| Formula | System | Theory | Remark | Domain-wall energy per unit length (negative when stripes are favoured) [meV/Å] | max. polar off-centering between DWs divided by the monodomain value |
|---|---|---|---|---|---|
| an uncharged 180° domain wall in an SnS-type monolayer of PbGeS2 (Ge and S above, Pb and S below) | started on a row with an upper metal, two walls per 6 cells | r²SCAN+rVV10 | not checked against measurements; the wall may be at a saddle, and functionals differ widely | 86.19 | 1.12 |
| uncharged 180° domain wall in an SnS-type monolayer of GeS | at +4% strain along the armchair axis with the other axis held, started on a row with an upper metal, two walls per 6 cells | LDA | not checked against measurements; the wall may be at a saddle, and functionals differ widely | 88.10 | 0.97 |